Computed values

| compound | space group | functional | result |
|---|---|---|---|
| RbKTeF6 | P3, #143 | r2SCAN meta-GGA | 4p orbital population per Rb atom (occupied states) 6.0; rubidium 4p band centre (filled states only, valence band top at zero) -8.71 eV; 3p orbital population per K atom (occupied states) 6.0; potassium 3p band centre (filled states only, valence band top at zero) -10.73 eV; 5s orbital population per Te atom (occupied states) 1.6; tellurium 5s band centre (filled states only, valence band top at zero) -7.95 eV |
| Sc11Mg9Ni4 | Cmmm, #65 | r2SCAN meta-GGA | 3d orbital population per Sc atom (occupied states) 2.0; mean energy of the filled scandium 3d states measured from the Fermi level -1.25 eV; 3d orbital population per Ni atom (occupied states) 8.9; mean energy of the filled nickel 3d states measured from the Fermi level -2.02 eV |
| ordered TiTe0.5Se1.5 | Pm, #6 | r2SCAN+rVV10 | 4p orbital population per Se atom (occupied states) 4.5; mean energy of the filled selenium 4p states measured from the Fermi level -3.21 eV |
| Sc3CoGa5 | P-62m, #189 | r2SCAN meta-GGA | 3d orbital population per Sc atom (occupied states) 1.8; mean energy of the filled scandium 3d states measured from the Fermi level -1.73 eV; 3d orbital population per Co atom (occupied states) 8.0; mean energy of the filled cobalt 3d states measured from the Fermi level -1.26 eV; 4s orbital population per Ga atom (occupied states) 1.0; mean energy of the filled gallium 4s states measured from the Fermi level -6.81 eV |
| SrLaRh2O6 | Pmn21 | r2SCAN meta-GGA | 2p orbital population per O atom (occupied states) 4.9; mean energy of the filled oxygen 2p states measured from the Fermi level -3.61 eV |
| SrPdIn6 | P4/mmm, #123 | r2SCAN meta-GGA | 4d orbital population per Pd atom (occupied states) 9.3; mean energy of the filled palladium 4d states measured from the Fermi level -3.38 eV; 5s orbital population per In atom (occupied states) 1.1; mean energy of the filled indium 5s states measured from the Fermi level -5.93 eV; 5p orbital population per In atom (occupied states) 2.2; mean energy of the filled indium 5p states measured from the Fermi level -3.13 eV |
| Sc3Mg2Cu | P4/mmm, #123 | r2SCAN meta-GGA | 3d orbital population per Sc atom (occupied states) 2.0; mean energy of the filled scandium 3d states measured from the Fermi level -1.32 eV; 3d orbital population per Cu atom (occupied states) 9.7; mean energy of the filled copper 3d states measured from the Fermi level -3.49 eV |
| LiSr4Mo3O12 | Im-3m, #229 | r2SCAN+U | 4d orbital population per Mo atom (occupied states) 3.6; molybdenum 4d band centre (filled states only, valence band top at zero) -4.93 eV; 2p orbital population per O atom (occupied states) 5.0; oxygen 2p band centre (filled states only, valence band top at zero) -3.55 eV |
| SrEu2Al2Ge4 | C2/m | r2SCAN meta-GGA | 5d orbital population per Eu atom (occupied states) 1.7; mean energy of the filled europium 5d states measured from the Fermi level -3.22 eV; 4f orbital population per Eu atom (occupied states) 6.9; mean energy of the filled europium 4f states measured from the Fermi level -0.32 eV; 3p orbital population per Al atom (occupied states) 1.9; mean energy of the filled aluminum 3p states measured from the Fermi level -4.30 eV |
| PdTl2 | I4/mcm, #140 | r2SCAN meta-GGA | 4d orbital population per Pd atom (occupied states) 9.3; mean energy of the filled palladium 4d states measured from the Fermi level -2.85 eV; 6s orbital population per Tl atom (occupied states) 1.4; mean energy of the filled thallium 6s states measured from the Fermi level -6.13 eV; 6p orbital population per Tl atom (occupied states) 1.6; mean energy of the filled thallium 6p states measured from the Fermi level -3.49 eV |
| RbPtPaSe3 | Cmcm, #63 | r2SCAN+rVV10 | 4p orbital population per Rb atom (occupied states) 6.0; rubidium 4p band centre (filled states only, valence band top at zero) -11.62 eV; 5d orbital population per Pt atom (occupied states) 8.9; platinum 5d band centre (filled states only, valence band top at zero) -2.97 eV; 6d orbital population per Pa atom (occupied states) 2.9; 5f orbital population per Pa atom (occupied states) 1.7 |
| LaCm3O4Br4 | Amm2, #38 | r2SCAN+rVV10 | per-atom curium 5f orbital population (occupied states) 7.1; occupied Cm 5f band center relative to the VBM -0.98 eV; 2p orbital population per O atom (occupied states) 4.7; oxygen 2p band centre (filled states only, valence band top at zero) -2.34 eV; 4p orbital population per Br atom (occupied states) 5.4; bromine 4p band centre (filled states only, valence band top at zero) -2.02 eV |
| NiCu2 | Cmcm, #63 | r2SCAN meta-GGA | 3d orbital population per Ni atom (occupied states) 9.0; mean energy of the filled nickel 3d states measured from the Fermi level -1.44 eV; 3d orbital population per Cu atom (occupied states) 9.8; mean energy of the filled copper 3d states measured from the Fermi level -2.95 eV |
| Sc3Pt2In3 | P-62m | r2SCAN meta-GGA | 3d orbital population per Sc atom (occupied states) 1.8; mean energy of the filled scandium 3d states measured from the Fermi level -2.37 eV; 5d orbital population per Pt atom (occupied states) 9.0; mean energy of the filled platinum 5d states measured from the Fermi level -3.72 eV; 5s orbital population per In atom (occupied states) 1.2; mean energy of the filled indium 5s states measured from the Fermi level -5.89 eV |
| CaCO3·6H2O | C2/c | r2SCAN+rVV10 | 1s orbital population per H atom (occupied states) 0.4; hydrogen 1s band centre (filled states only, valence band top at zero) -6.87 eV; 2p orbital population per C atom (occupied states) 1.4; carbon 2p band centre (filled states only, valence band top at zero) -5.38 eV; 2p orbital population per O atom (occupied states) 5.0; oxygen 2p band centre (filled states only, valence band top at zero) -3.36 eV |
| Fr2RaI4 | C2/m, #12 | r2SCAN+rVV10 | 5p orbital population per I atom (occupied states) 5.7; iodine 5p band centre (filled states only, valence band top at zero) -0.89 eV |
| LaNbO4 | P2/c | r2SCAN meta-GGA | 2p orbital population per O atom (occupied states) 4.8; oxygen 2p band centre (filled states only, valence band top at zero) -1.99 eV |
| VNi2P2 | P-3m1, #164 | r2SCAN meta-GGA | 3d orbital population per V atom (occupied states) 4.0; mean energy of the filled vanadium 3d states measured from the Fermi level -2.05 eV; 3d orbital population per Ni atom (occupied states) 8.8; mean energy of the filled nickel 3d states measured from the Fermi level -2.69 eV; 3p orbital population per P atom (occupied states) 3.9; mean energy of the filled phosphorus 3p states measured from the Fermi level -4.91 eV |
| Cs3Ce2AcSe6 | C2/m | r2SCAN+rVV10 | 5p orbital population per Cs atom (occupied states) 6.0; cesium 5p band centre (filled states only, valence band top at zero) -9.31 eV; 5d orbital population per Ce atom (occupied states) 1.7; 4f orbital population per Ce atom (occupied states) 1.2; cerium 4f band centre (filled states only, valence band top at zero) -0.22 eV; 6d orbital population per Ac atom (occupied states) 1.8 |
| Mg2Pt4Cu2B | I4/mmm, #139 | r2SCAN meta-GGA | 5d orbital population per Pt atom (occupied states) 9.1; mean energy of the filled platinum 5d states measured from the Fermi level -3.93 eV; 3d orbital population per Cu atom (occupied states) 9.7; mean energy of the filled copper 3d states measured from the Fermi level -3.17 eV; 2p orbital population per B atom (occupied states) 2.8; mean energy of the filled boron 2p states measured from the Fermi level -5.78 eV |
| C10H10BrF6N2P | P21/c, #14 | r2SCAN+rVV10 | 2p orbital population per C atom (occupied states) 2.9; carbon 2p band centre (filled states only, valence band top at zero) -4.31 eV; 1s orbital population per H atom (occupied states) 0.7; hydrogen 1s band centre (filled states only, valence band top at zero) -5.31 eV; 3p orbital population per P atom (occupied states) 0.8; phosphorus 3p band centre (filled states only, valence band top at zero) -7.12 eV |
| KMn(SeO4)2 | P-1, #2 | r2SCAN meta-GGA | 3p orbital population per K atom (occupied states) 6.0; potassium 3p band centre (filled states only, valence band top at zero) -11.68 eV; 3d orbital population per Mn atom (occupied states) 4.9; manganese 3d band centre (filled states only, valence band top at zero) -3.07 eV; 4p orbital population per Se atom (occupied states) 1.4; selenium 4p band centre (filled states only, valence band top at zero) -6.56 eV |
| Zr2Ni2AlSb | I-42d, #122 | r2SCAN meta-GGA | 5s orbital population per Sb atom (occupied states) 1.5; antimony 5s band centre (filled states only, valence band top at zero) -10.04 eV; 5p orbital population per Sb atom (occupied states) 3.7; antimony 5p band centre (filled states only, valence band top at zero) -3.33 eV |
| C10H13O11Pr | P-1, #2 | r2SCAN+rVV10 | 5d orbital population per Pr atom (occupied states) 1.1; praseodymium 5d band centre (filled states only, valence band top at zero) -3.79 eV; 1s orbital population per H atom (occupied states) 0.5; hydrogen 1s band centre (filled states only, valence band top at zero) -6.41 eV; 2p orbital population per C atom (occupied states) 2.5; carbon 2p band centre (filled states only, valence band top at zero) -5.15 eV |